HSE06 hybrid DFT gives a Ge vacancy near the interface of pseudomorphic Si on Si0.75Ge0.25(001) (7.5 Å into Si0.75Ge0.25 from interface 1, local environment 2 Ge + 2 Si) (remark: one site in one model; a nearby site is lower; a lower state of another sort isn't counted; includes a wider rearrangement of the stack; this method missed its lab check; includes rebonding) a defect transition level above the valence band of Si0.75Ge0.25 for charge -1 → -2, without lattice relaxation after the transition of 0.96 eV, a Franck-Condon relaxation energy in charge state -2 after the vertical transition from -1 of 0.20 eV, a defect transition level above the valence band of Si0.75Ge0.25 for charge -2 → -1, without lattice relaxation after the transition of 0.45 eV, a Franck-Condon relaxation energy in charge state -1 after the vertical transition from -2 of 0.30 eV and a total mass-weighted displacement, -1/-2 of 24.7 amu^½ Å.

HSE06 hybrid DFT gives V_Si near the interface of SiO2 on strain-relaxed Si0.75Ge0.25(001) (1.2 Å into the Si0.75Ge0.25 from interface 1, at a site bonded to 1 Ge + 1 O + 2 Si) (remark: one site in one model; includes a wider rearrangement of the stack; its rebonding leaves an atom further out short of a bond; not converged with the cell's size; this method missed its lab check) a defect transition level above the valence band of Si0.75Ge0.25 for charge -2 → -1, without lattice relaxation after the transition of 0.61 eV, a Franck-Condon relaxation energy in charge state -1 after the vertical transition from -2 of 0.37 eV and a total mass-weighted displacement, -1/-2 of 2.8 amu^½ Å.

HSE06 hybrid DFT gives an extra germanium atom in an interstitial position near the boundary between HfO2/SiO2 and the (001) face of Si0.75Ge0.25 strained to match silicon (7.0 Å into the Si0.75Ge0.25 from interface 4, the lower (001) face of Si0.75Ge0.25 against SiO2, bonded to 2 Ge + 4 Si at charge +2, bonded to 3 Si at charge -2) (remark: one site in one model; a metastable level; this method missed its lab check; includes rebonding) a defect transition level above the valence band of Si0.75Ge0.25 for charge +1 → 0, without lattice relaxation after the transition of 0.34 eV, a Franck-Condon relaxation energy in charge state 0 after the vertical transition from +1 of 0.26 eV and a total mass-weighted displacement, +1/0 of 3.2 amu^½ Å.